{"compound": "Ga2Mn2Ni3Ru", "space_group": "R3m", "method": "r2SCAN", "cell volume per atom [Å³/atom]": 12.5}
{"compound": "tetragonal perovskite strontium zirconate", "method": "HSE06", "calculated energy band gap [eV]": 5.22}
{"compound": "ThCr2Si2-type As2BaRh2", "method": "r2SCAN", "cell volume per atom [Å³/atom]": 21.4}
{"compound": "Sr2PbO4 (strontium orthoplumbate)", "space_group": "Pbam", "method": "GLLB-SC", "calculated difference between the direct and fundamental band gaps (GLLB-SC) [eV]": 0.22}
{"compound": "CoKO2", "space_group": "P4/nmm", "method": "r²SCAN+U+rVV10", "theoretical density [g/cc]": 3.84, "energy relative to competing phases [meV/atom]": -34, "experiment": "density = 3.65 g/cm³ (tetragonal, powder, directly measured, not X-ray density)"}
{"compound": "monoclinic scheelite bismuth vanadate", "method": "PBE", "theoretical density [g/cc]": 7.07, "energy relative to competing phases [meV/atom]": 200, "cohesive energy [eV/atom]": 5.18, "experiment": "density = 6.95 g/cm³ (clinobisvanite)"}
{"compound": "Ag3Cl7Na4", "space_group": "R-3m", "method": "r2SCAN", "electronic contribution to the dielectric constant from r2SCAN": 3.20}
{"compound": "Ba4BiSrTl2", "space_group": "I4/mcm", "method": "PBEsol", "formation energy [eV/atom]": -0.56}